Compound	Space group	Case	Theory	Remark	Result
TiSi2	Fddd	interstitial S, another low site, S takes a site of Si and pushes that atom out, S next to 5 Ti and 6 Si, host Si displaced off the lattice sites, 0.04 Å from the nearest ideal Si site	r2SCAN meta-GGA	not checked against measurements; the lowest interstitial has a host atom off its site, which may take a high barrier to reach	relative energy E_rel with respect to the site most favoured by r2SCAN (S with 5 Ti and 4 Si neighbours, host Si pushed off its lattice site, no zero-point correction) 0.08 eV
INT2 for Ge–O bond cleavage in Ge(OH)-OGeOH (GeO cluster model) by aqueous HF2⁻	-	3 further explicit waters, etchant at 1 mol/L, associative path; at this point: adduct	B3LYP-D4/C-PCM	-	Ge–O distance to the leaving group 2.047 Å; length of the new Ge-F bond 1.913 Å; angle between the newly formed bond and the leaving-group bond 90 degrees
amorphous InGaZnO_x (In/Ga/Zn molar ratio 2/3/1)	-	In atom (bonded to 5 O; to 6 O without the defect; 2.31 Å from the defect) at an O vacancy (charge +2; the missing O was bonded to 2 In, 1 Ga and 1 Zn; nearest metals In at 2.1 Å, Ga at 2.2 Å, In at 2.3 Å, Zn at 2.6 Å and In at 3.2 Å)	r2SCAN meta-GGA	such values missed their lab check, which had only other elements; a learned potential made the glass	¹¹⁵In C_Q -146 MHz; ηQ 0.71
LaF3(0001)	-	ligand transfer F* + BCl3 → Cl* + BFCl2, which hands Cl to a top La atom (originally bonded to 9 F; already with 1 Cl in place of as many F), 1.33 nm² cell	r2SCAN+rVV10	other bonds change too	Bader charge of the reacting F at the TS -0.87 e; Bader charge of the reacting B at the TS 2.19 e; Bader charge of the reacting Cl at the TS -0.71 e
NH2* → NH* + H* over Mo(321) with a NH precoverage of 14.4 per nm²	-	periodic surface cell of 1.11 square nanometres	RPBE//rev-vdW-DF2	not checked against measurements; the search may have missed a lower arrangement of the layer	ΔE of reaction with adsorbates at infinite separation 0.13 eV
gaseous IrOF4	-	name: tetrafluorooxoiridium	binary-encounter-Bethe (BEB) theory on G0W0 levels//ωB97X-D3(BJ)	not checked against measurements	maximum total electron ionization cross section σ_max 10.8 Å²; peak position of the electron-impact ionization cross section 112 eV
zinc blende SiC	-	silicon vacancy adjacent to a hydrogen interstitial (V_Si–H_i), charge-state-specific ground-state geometry	HSE06 hybrid DFT	the spin is unsure; not checked against measurements	formation energy change ΔE_form at the VBM for defect charge -1 and a -1.5% hydrostatic change in cell volume 61 meV; formation energy change ΔE_form at the VBM for defect charge -1 and a +1.5% hydrostatic change in cell volume -72 meV; ΔEf at -2% biaxial strain in the (001) plane, lowest-energy defect orientation, q = -1, EF = E_VBM -35 meV; ΔEf at +2% biaxial strain in the (001) plane, lowest-energy defect orientation, q = -1, EF = E_VBM -324 meV; E_form(ε = -1%) − E_form(ε = 0), uniaxial σ ∥ [110], q = -1, EF = EV, lowest-energy orientation -60 meV; E_form(ε = +1%) − E_form(ε = 0), uniaxial σ ∥ [110], q = -1, EF = EV, lowest-energy orientation -90 meV
ligand-exchange equilibrium [Ti(H2O)6]³⁺ + SO4²⁻ ⇄ [Ti(SO4)(H2O)5]⁺ + H2O in aqueous medium	-	ligand, in any protonation state: sulfate	r2SCAN-D4/SMD//B3LYP-D4 with 12 explicit outer waters	the same calculation in ωB97M-V/SMD missed its lab check; the method's mean absolute error on like measurements is 2.9 log units	decadic logarithm of the complexation constant at 25 °C 6.0
the aqueous cleavage of the Si-N bond of SiF3-NHSiH3 (a cluster model of silicon nitride) by OH⁻	-	6 further explicit waters, etchant at 1 mol/L, an alternative to the lowest path found, associative path	r2SCAN-D4/SMD//B3LYP-D4	this method missed its lab check; ωB97M-V's Si-N barriers are far below those from measured etch rates	ΔG‡ at 25 °C (maximum rise in G from the reactants or any prior minimum) 49.0 kJ mol⁻¹
added Ni atom in borophosphosilicate glass, 3 B + 2 P per 14 Si	-	+2 charge state, Fermi level at the middle of the gap, averaged over supercells using the most stable site in each	r2SCAN+rVV10 on r2SCAN geometries	not checked against measurements; the glass is a bond-switching model	E_sol vs. bulk Ni 3.05 eV; E_sol vs. isolated Ni atom -1.80 eV
Ti60Si15N25 in amorphous form	-	rapidly cooled from the liquid state	LDA on PBEsol geometries	a learned potential made the glass	electronic DOS N(εF) per atom 0.67 states/(eV atom)
amorphous In-Zn-O with In:Zn = 1:2	-	O atom (bonded to 1 In and 3 Zn; 3.06 Å from the defect) at an O vacancy (charge +2; the missing O was bonded to 2 In and 2 Zn; nearest metals Zn at 2.3 Å, Zn at 2.3 Å, In at 2.7 Å, In at 3.0 Å and Zn at 3.0 Å)	LAK on r2SCAN geometries	such values missed their lab check; a learned potential made the glass	¹⁷O quadrupole coupling constant (C_Q) -1.17 MHz
a free-standing (100) film of 6 cation layers cut from body-centred tetragonal (P42/mnm) GaN	-	indexed on a 5.5 × 5.5 × 3.2 Å cell, 2×1 cell, with 4 H2O taken up on each face per 35 Å² cell	r2SCAN+rVV10	not checked against measurements	interlayer relaxation between cation layers 1 and 2 relative to the bulk (numbered from the surface, averaged over both faces) 0.0 %; interlayer relaxation between cation layers 2 and 3 relative to the bulk (numbered from the surface, averaged over both faces) -0.8 %; interlayer relaxation between cation layers 3 and 4 relative to the bulk (numbered from the surface, averaged over both faces) -0.4 %
monoclinic ZrO2	-	niobium incorporated on the zirconium sublattice adjacent to an oxygen vacancy (Nb_Zr–V_O), charge -2, spin 1/2, on the O site with 4 Zr at a mean 2.21 Å, about C1 symmetry, nucleus: Zr with 6 O at 2.11 to 2.24 Å, 3.12 Å from the atom with the most spin	DD-PBE0 on HSE06 geometries	hardly checked against measurements for such a metal; the isotropic part lacks core polarization	axial hyperfine parameter b of ⁹¹Zr (defined by A∥ = a + 2b) 3.58 MHz
thermal ALD of ZrSi2 on Si-terminated ZrSi2(021) (axes c < a < b) from Zr(N(CH3)2)3Cp, then SiH4, then H2	-	doses: 10 Pa for 2 s then 100 Pa for 10 s then 100 Pa for 10 s, with 5 s purges	a mean-field microkinetic model on rev-vdW-DF2 (worse than guessing on published processes)	this model missed its lab check; the model has no sink for the precursor's carbon, so any that stays limits growth; no growth of ZrSi2, with solid Si3N4 favoured; that may be false, as this functional puts deposition too far uphill	net areal density of Si atoms added per cycle at 400 °C 0.013 atoms/nm²; net areal density of Zr atoms added per cycle at 400 °C 0.0066 atoms/nm²
NbSi2	P6_222, no. 180	iron incorporated on the niobium sublattice (Fe_Nb)	RPBE on r2SCAN geometries	-	Fe magnetic moment 0.92 μ_B